Simulation summary

r²SCAN gives YPdAl in Pnma, orthorhombic an unscreened free-carrier plasma energy ħω_p of 3.50 eV, a lowest of the three principal unscreened plasma energies of 2.81 eV, a lowest volume plasmon energy E$_p$ of 14.01 eV, a LSPR quality factor −ε′/ε″ (λ = 633 nm) of 0.12, a solar absorptance of an opaque sample of 40 % and a visible light transmittance of a 10 nm film of 26 %.
r²SCAN gives CrFe$_7$ in Fm$\bar{3}$m, cubic a saturation magnetization of 1.85 T and a spin polarization P at the Fermi energy of -81 %.
r²SCAN gives Mg$_3$ZnGa$_3$ in C2/m, monoclinic an ε′(633 nm) of 0.68 and an optical dielectric constant (imaginary part, 633 nm) of 33.
r²SCAN predicts that CsNa$_3$Hg$_4$F$_{12}$ in Im$\bar{3}$, cubic has a cell volume per atom of 16.1 Å³/atom.
r²SCAN gives Ti$_3$V$_2$As$_3$ in P6$_3$/mcm, hexagonal a Ti 3d orbital occupancy per atom of 3.1, an occupied Ti 3d band centre relative to E$_F$ of -2.12 eV, a V 3d orbital occupancy per atom of 4.1, an occupied V 3d band centre relative to E$_F$ of -2.16 eV, an As 4s orbital occupancy per atom of 1.5 and an occupied As 4s band centre relative to E$_F$ of -12.62 eV.
r²SCAN predicts that Y$_2$Ru$_2$Zn in Immm, orthorhombic has a bulk resistivity times mean free path along the axis where the product is largest of 19.0 ×10⁻¹⁶ Ω m² and a transport spin polarisation of -7 %.
r2SCAN+U predicts that RbCr5O8 in C2/m has an electron effective mass along b of 4.3 m_0, an effective mass of electrons at an angle of 7° to the crystallographic c axis of 9.2 m_0 and an electron effective mass m* along a direction tilted 7° from the reciprocal axis a* of 20 m_0.
r²SCAN gives Pr$_2$Mo$_2$C$_3$ in P2$_1$/c, monoclinic a K$_0$ of 152 GPa.
r²SCAN gives Ti$_2$FePtSb$_2$ in I$\bar{4}$2d, tetragonal a K$_0$ of 154 GPa.
r²SCAN gives YPt2Ga2 in I4/mmm a N(E$_F$) of 0.50 per eV per atom.
HSE predicts that Na$_3$Tc$_2$O$_6$ in C2/m, monoclinic has a theoretical VBM–CBM gap of 0.69 eV.
r²SCAN gives YAgF$_4$ in I4$_1$/amd, tetragonal a d$_{NN}$(Y–F) of 2.30 Å and a d$_{NN}$(Ag–F) of 2.51 Å.
r²SCAN predicts that Ti$_3$Sn in Pm$\bar{3}$n, cubic has an average spin moment m$_s$ per Ti site including the moments it induces of 1.19 Bohr magnetons.
HSE predicts that Ti$_3$Fe$_3$Ge$_2$Si in P$\bar{6}$2m, hexagonal has a theoretical VBM–CBM gap of 0.00 eV.
r²SCAN predicts that Hf$_4$Fe$_3$Ni in Pmmm, orthorhombic has a magnetic moment of 0.23 μ_B/atom.
r²SCAN predicts that V$_6$CrRh in Cmmm, orthorhombic has an orbital-resolved DOS at E$_F$ for V 3d (eV⁻¹ per V atom) of 0.66, an orbital-resolved DOS at E$_F$ for Cr 3d (eV⁻¹ per Cr atom) of 0.54 and an orbital-resolved DOS at E$_F$ for Rh 4d (eV⁻¹ per Rh atom) of 0.21.
r2SCAN with spin–orbit coupling gives Sr$_3$Sc$_2$O$_6$ in I4/mmm, tetragonal a hole-band spin splitting of 0.00 meV, a coefficient α of the SOC-induced valence-band spin splitting of 0.00 eV Å, a spin-splitting energy ΔE (CB) of 0.00 meV and a conduction band spin splitting parameter α$_c$ of 0.00 eV Å.
r²SCAN predicts that K$_2$ScTiAs$_2$O in Immm, orthorhombic has a magnetic moment of 0.14 μ_B/atom.
r2SCAN+rVV10 predicts that NaTl$_2$PuCl$_6$ in P2$_1$/c, monoclinic has a theoretical smallest valence-to-conduction band separation at the same k-point of 1.14 eV and a theoretical E$_{gap}$ with SO coupling of 0.91 eV.
r²SCAN gives Sr2RhIr3Ga4 in P-4m2 a stiffness matrix element C$_{11}$ of 176 GPa, a stiffness matrix element C$_{12}$ of 77.6 GPa, a stiffness matrix element C$_{13}$ of 102 GPa, a stiffness matrix element C$_{33}$ of 168 GPa, a stiffness matrix element C$_{44}$ of 41.4 GPa and a stiffness matrix element C$_{66}$ of 40.1 GPa.
r²SCAN predicts that Y$_2$FeCo in Amm2, orthorhombic has a cell volume per atom of 21.4 Å³/atom.
r²SCAN gives LiGa(SeO4)2 in C2/m a cell volume per atom of 11.8 Å³/atom.
r²SCAN gives SrPd$_2$Al in R$\bar{3}$m, rhombohedral a ΔE$_f$ of -0.77 eV atom⁻¹.
r²SCAN gives Tl(SO$_4$)(OH) in P1, triclinic an energy offset between the first and second valence bands of 0.02 eV.
r2SCAN+rVV10 predicts that FrCmCl$_4$ in P$\bar{1}$, triclinic has an n-type DOS effective mass of 23 m_0, an effective density of states at the conduction band edge at 300 K of 2.7e+21 cm^-3, an energy offset of the next same-spin conduction band of 0.04 eV, a hole effective mass of 6.5 m_0, a m$_h$* (DOS) of 7.6 m_0 and a N$_v$ at 300 K of 5.2e+20 cm^-3.
r2SCAN+rVV10 gives C$_{14}$H$_{10}$F$_6$N$_2$ in P$\bar{1}$, triclinic a theoretical VBM–CBM gap of 3.18 eV.
r²SCAN predicts that Zr$_2$AlN in R$\bar{3}$m, rhombohedral has an electric field gradient V$_{zz}$ at Zr of 2.83 ×10²¹ V/m², a η$_Q$(Zr) of 0.00, a Zr quadrupolar coupling magnitude of 12.0 MHz, a highest ν$_{NQR}$(Zr) of 3.61 MHz, an electric field gradient V$_{zz}$ at Al of -5.48 ×10²¹ V/m² and a η$_Q$(Al) of 0.00.
r²SCAN gives EuPd$_2$Sn$_2$ in P4/nmm, tetragonal a Eu 5d orbital occupancy per atom of 1.6, an occupied Eu 5d band centre relative to E$_F$ of -2.81 eV, a Eu 4f orbital occupancy per atom of 6.8, an occupied Eu 4f band centre relative to E$_F$ of -0.31 eV, a Pd 4d orbital occupancy per atom of 9.3 and an occupied Pd 4d band centre relative to E$_F$ of -3.33 eV.
r²SCAN predicts that NbNi$_4$Al$_5$ in P4/mmm, tetragonal has a ΔE$_f$ of -0.62 eV atom⁻¹.
r2SCAN+rVV10 gives Cs$_3$Nb$_2$Cl$_9$ in P6$_3$/mmc, hexagonal an n-type DOS effective mass of 11 m_0, an effective density of states at the conduction band edge at 300 K of 8.7e+20 cm^-3, an energy offset of the next same-spin conduction band of 0.00 eV, a hole effective mass of 4.6 m_0, a m$_h$* (DOS) of 4.3 m_0 and a N$_v$ at 300 K of 2.2e+20 cm^-3.
HSE gives LaAuTeS in Pbcm, orthorhombic a theoretical VBM–CBM gap of 1.16 eV.
r²SCAN predicts that Mg$_4$In$_5$Sn$_2$ in P2/m, monoclinic has a stiffness matrix element C$_{46}$ of 1.4 GPa.